First-principles data

When A15 Mo₃Ir (-1.2% (001) biaxial strain) is calculated with GGA-PBE, the density of states within about 0.2 eV of the Fermi level is 1.145 states/eV per atom. When trigonal Mo1 N2 Zr1 [No. 164] is calculated with PBE+SOC, the density of states within about 0.2 eV of the Fermi level is 0.332 states/eV per atom and the mean Fermi velocity is 3.405 10⁵ m/s. When face-centered cubic Rh is calculated with rSCAN, the density of states within about 0.2 eV of the Fermi level is 1.278 states/eV per atom and the mean Fermi velocity is 6.267 10⁵ m/s. When MoReS4 [Cm] is calculated with optB88-vdW, the density of states within about 0.2 eV of the Fermi level is 0.515 states/eV per atom. When hexagonal Pt1 Ru2 [No. 194] (lattice parameters set to Ru₂Ni values) is calculated with GGA-PBEsol, the density of states within about 0.2 eV of the Fermi level is 0.973 states/eV per atom, the Drude plasma energy (mean over directions) is 7.827 eV, the Drude plasma energy (in the basal plane) is 7.977 eV, the Drude plasma energy (along c) is 7.518 eV, the resistivity times mean free path, ρλ (mean over directions) is 4.721 10⁻¹⁶ Ω m² and the resistivity times mean free path, ρλ (in the basal plane) is 4.683 10⁻¹⁶ Ω m². When orthorhombic C1 Mg2 Na2 Se1 [No. 25] is calculated with r²SCAN, the density of states within about 0.2 eV of the Fermi level is 0.045 states/eV per atom. We ran GGA-PBEsol on ZrSnS4 [P-4m2] (on the lattice of ZrSnSe4) (remark: doubtful) and found that its density of states within about 0.2 eV of the Fermi level is 0.186 states/eV per atom. We ran PW91 on an ultrathin sheet of S4 Ta1 W1 (+4.5% uniaxial strain along the shortest lattice vector, other dimensions fixed) and found that its density of states within about 0.2 eV of the Fermi level is 0.380 states/eV per atom.